compound; space group; system; functional; mean atomic volume [A^3/atom]
Mo4MnGaSe8; F-43m; -1% biaxial strain in the (111) plane; PBEsol; 20